Computed values

formula, symmetry, case, method, result
Sm2OSeF2, P63/m, temperature: 300, PBEsol, lattice thermal conductivity in its best direction at 300 K by the Boltzmann equation in PBEsol 5.99 W/(m K); mean lattice thermal conductivity with one isotope of each element at 300 K by the Boltzmann equation in PBEsol 3.40 W/(m K); share of the heat-carrying phonons' scattering that is by four-phonon collisions at 300 K by the Boltzmann equation in PBEsol 4 %; free path beyond which half of the heat is carried at 300 K by the Boltzmann equation in PBEsol 26.6 nm
Zr2Ru3Sb2, R3m, temperature: 300, PBEsol, "lattice thermal conductivity in its best direction at 300 K by the Boltzmann equation in PBEsol 11.35 W/(m K); lattice thermal conductivity in its worst direction at 300 K by the Boltzmann equation in PBEsol 9.96 W/(m K); ratio of the best direction's lattice thermal conductivity to the worst's at 300 K by the Boltzmann equation in PBEsol 1.14; mean lattice thermal conductivity with one isotope of each element at 300 K by the Boltzmann equation in PBEsol 11.72 W/(m K); mean width of the phonons, as a share of their frequency, at 300 K by the Boltzmann equation in PBEsol 0.4 %; share of the lattice thermal conductivity that is tunnelling between modes at 300 K by the Boltzmann equation in PBEsol 1 %"
Be2ThF8, I-4m2, temperature: 300, PBEsol, "lattice thermal conductivity in its best direction at 300 K by the Boltzmann equation in PBEsol 2.15 W/(m K); lattice thermal conductivity in PBEsol at 300 K in the worst direction 2.01 W/(m K); ratio of the lattice thermal conductivity in PBEsol at 300 K in the best direction to that in the worst 1.1; mean lattice thermal conductivity with one isotope of each element at 300 K by the Boltzmann equation in PBEsol 2.11 W/(m K); mean width of the phonons, as a share of their frequency, at 300 K by the Boltzmann equation in PBEsol 4.6 %; free path beyond which half of the heat is carried at 300 K by the Boltzmann equation in PBEsol 12.6 nm"
CsCuTeO3, P21/m, temperature: 300, PBEsol, "lattice thermal conductivity in its best direction at 300 K by the Boltzmann equation in PBEsol 0.73 W/(m K); lattice thermal conductivity in its worst direction at 300 K by the Boltzmann equation in PBEsol 0.38 W/(m K); ratio of the best direction's lattice thermal conductivity to the worst's at 300 K by the Boltzmann equation in PBEsol 1.95; mean lattice thermal conductivity with one isotope of each element at 300 K by the Boltzmann equation in PBEsol 0.56 W/(m K); mean width of the phonons, as a share of their frequency, at 300 K by the Boltzmann equation in PBEsol 7.3 %; share of the lattice thermal conductivity that is tunnelling between modes at 300 K by the Boltzmann equation in PBEsol 36 %"
delafossite CuRhO2, R-3m, temperature: 300, PBEsol, "lattice thermal conductivity in its best direction at 300 K by the Boltzmann equation in PBEsol 64.74 W/(m K); lattice thermal conductivity in its worst direction at 300 K by the Boltzmann equation in PBEsol 60.39 W/(m K); ratio of the best direction's lattice thermal conductivity to the worst's at 300 K by the Boltzmann equation in PBEsol 1.07; mean lattice thermal conductivity with one isotope of each element at 300 K by the Boltzmann equation in PBEsol 64.92 W/(m K); mean width of the phonons, as a share of their frequency, in PBEsol at 300 K 0.7 %; free path beyond which half of the heat is carried at 300 K by the Boltzmann equation in PBEsol 79.9 nm"
Li2CuVS4, P-42m, temperature: 300, PBEsol, "lattice thermal conductivity in its best direction at 300 K by the Boltzmann equation in PBEsol 10.12 W/(m K); lattice thermal conductivity in PBEsol at 300 K in the worst direction 2.66 W/(m K); ratio of the lattice thermal conductivity in PBEsol at 300 K in the best direction to that in the worst 3.8; mean lattice thermal conductivity with one isotope of each element at 300 K by the Boltzmann equation in PBEsol 5.18 W/(m K); mean width of the phonons, as a share of their frequency, at 300 K by the Boltzmann equation in PBEsol 2.8 %; free path beyond which half of the heat is carried at 300 K by the Boltzmann equation in PBEsol 34.9 nm"